{"formula": "Co3Al2Si", "sg": "P4/mmm", "case": "(110) surface plane, 3.9 Å slab", "xc": "r2SCAN", "magnetic moment [μ_B/atom]": 0.6}
{"formula": "CuZnAs", "sg": "P63mc", "xc": "PET-OMat-S (machine-learned potential)", "B0 [GPa]": 69}